Q: What does HISS + transition-state theory with r2SCAN prefactors give for a-InGaZnO4 (cooled at 270 K/ps) with interstitial H (simulation cell of 168 atoms, sample ID 8) (remark: a learned potential made the glass; the activation energy is too high, to judge by measurements; the highest saddle's energy is only estimated)?
A: The activation energy for defect diffusion (charge +1, 100–400 °C) is 1.24 eV and the log10 of the frequency factor D0 for diffusion in cm²/s, charge +1, 100–400 °C is -0.9.

Task: estimate the HSE06 (relaxed in HSE06) + transition-state theory with r2SCAN prefactors result for interstitial H in amorphous In-Zn oxide (In:Zn = 2:1) (168-atom sample no. 3) (remark: a learned potential made the glass; the activation energy is too high, to judge by measurements; the highest saddle's energy is only estimated).
Answer: activation energy for defect diffusion (charge +1, 100–400 °C) 1.63 eV and log10 of the frequency factor D0 for diffusion in cm²/s, charge +1, 100–400 °C -2.0